Calculated properties

r²SCAN gives AgAl$_{4}$CoPt$_{2}$ (#47) a near-Fermi-level density of states (DOS, window half-width ≈ 0.2 eV) of 0.276 states/eV per atom, a spin polarisation in the vicinity of the Fermi level of -5.03 % and a maximum atom-resolved spin moment of 1.133 μB.

vdW-DF2 gives ReMo3SSe7 (Pm) an average volume per atom of 23 Å³/atom.

r²SCAN predicts that Au2CdSnS4 (I-42m) (remark: doubtful) has a cell parameter along the c axis of 11.51 Å.

HSE predicts that Ca$_{2}$NbO$_{6}$Sc (#225) has an average volume per atom of 13 Å³/atom.